Computed values

Q: What does DFT-r2SCAN give for the α-titanium (0001) surface (space group P6$_3$/mmc) (thickness t = 4.6 Å)?
A: The electronic DOS in a window of about ±0.2 eV centered on the Fermi energy is 1.982 states/eV per atom.